DFT results

Crystal	Symmetry	Case	Method	Remark	Result
white tin (tin)	-	-0.8% isotropic strain within the (100) plane	r²SCAN	-	wavenumber of the lowest-lying optical phonon at the Brillouin zone centre (negative if imaginary) 47.31 cm⁻¹
RbF2	I4/mmm	same cell size and shape as CsF2	HSE06	-	wavenumber of the lowest-lying optical phonon at the Brillouin zone centre (negative if imaginary) 49.12 cm⁻¹
Zn2Si	Fm-3m	-1% isotropic strain within the (001) plane	HSE06	-	wavenumber of the lowest-lying optical phonon at the Brillouin zone centre (negative if imaginary) 135.3 cm⁻¹
InBr (indium(I) bromide)	Cmcm	-	r²SCAN	-	wavenumber of the lowest-lying optical phonon at the Brillouin zone centre (negative if imaginary) 19.13 cm⁻¹
ZnW2S4	Fd-3m	-	r²SCAN	-	wavenumber of the lowest-lying optical phonon at the Brillouin zone centre (negative if imaginary) -325.9 cm⁻¹
ThNa2P2	P-3m1	-	PBEsol	-	wavenumber of the lowest-lying optical phonon at the Brillouin zone centre (negative if imaginary) 123.7 cm⁻¹; ε_∞ (isotropic average) 9.805; n_avg (long-wavelength limit, mean over directions) 3.131
Ga3AlP2Sb2	Pmm2	-	MACE-MPA-0 (machine-learned potential)	-	wavenumber of the lowest-lying optical phonon at the Brillouin zone centre (negative if imaginary) 55.95 cm⁻¹
NbPdGe	P-62m	-	PBEsol	-	wavenumber of the lowest-lying optical phonon at the Brillouin zone centre (negative if imaginary) 106.8 cm⁻¹
RbBrF2	R-3m	-2.25% biaxial strain in the (0001) plane	r2SCAN+D3(BJ)	-	wavenumber of the lowest-lying optical phonon at the Brillouin zone centre (negative if imaginary) 74.54 cm⁻¹; ε_∞ (isotropic average) 2.147; n_avg (long-wavelength limit, mean over directions) 1.465; birefringence (n_e − n_o) 0.207
Sn2Cd3S3Se2	R3m	at p = 2 GPa	PBEsol	doubtful: differences from other cells or methods may come from unequal k-meshes, smearings or other settings	wavenumber of the lowest-lying optical phonon at the Brillouin zone centre (negative if imaginary) 46.24 cm⁻¹
Ga2Al3As5	Cm	-2.4% uniaxial strain along [100], other dimensions held	PBEsol	-	wavenumber of the lowest-lying optical phonon at the Brillouin zone centre (negative if imaginary) 67.65 cm⁻¹
Hg2Zn3CdS5Se	Cm	+3.6% isotropic strain within the (001) plane	PBEsol	-	wavenumber of the lowest-lying optical phonon at the Brillouin zone centre (negative if imaginary) 18.06 cm⁻¹